Within rVV10, Nb-site vanadium in 2H-NbSe$_{2}$ (1 in 8) is found to have a highest spin magnetic moment among all atomic sites of 1.327 μ_B.

Within HSEsol, the (100) face of tetragonal MoSn$_{5}$ intermetallic (I4/mcm) (7.1 Å film) is found to have an electron work function of 4.38 eV.

orthorhombic Au$_{3}$CuIn intermetallic (Pmmn) was studied in r2SCAN, where its near-Fermi-level density of states (DOS, window half-width ≈ 0.2 eV) equals 0.334 states/eV per atom.

Within PBEsol, the (10$\bar{1}$0) face of hexagonal Mg$_{3}$La$_{3}$Pd$_{2}$In intermetallic (P$\bar{6}$2m) (6.5 Å film) is found to have a near-Fermi-level density of states (DOS, window half-width ≈ 0.2 eV) of 0.889 states/eV per atom.

F-site Cl (ClF) (site 2 of 5) in monoclinic Ag$_{3}$HfF$_{7}$ (silver hafnium fluoride) (Cm) (3.57% Cl) was studied in DD-r²SCANH, where its computed max. energy gap near E$_{F}$ equals 4.982 eV and its computed gap between the highest occupied and lowest unoccupied levels equals 4.982 eV.

Within PBEsol, the (11$\bar{2}$0) face of hexagonal InBi intermetallic (P$\bar{6}$m2) (12.0 Å film) is found to have an electron work function of 3.87 eV.

Within HSE06, the (10$\bar{1}$0) face of trigonal Sc$_{2}$Ir$_{3}$Ga intermetallic (P$\bar{3}$m1) (3.8 Å film) (remark: doubtful) is found to have a computed energy gap of 0.36 eV.

The (100) face of tetragonal Hf$_{2}$TiCrN$_{4}$ (hafnium titanium chromium nitride) (I$\bar{4}$m2) (10.9 Å film) was studied in r2SCAN (remark: doubtful), where its near-Fermi-level density of states (DOS, window half-width ≈ 0.2 eV) equals 0.284 states/eV per atom, its spin polarization near the Fermi level equals -2.91 % and its highest spin magnetic moment among all atomic sites equals 3.087 μ_B.